Calculated properties

## Al0.64Ti0.16Hf0.13La0.07O1.65 glass
DFT (r2SCAN) results
remark: a learned potential made the glass
static dielectric constant: 14.590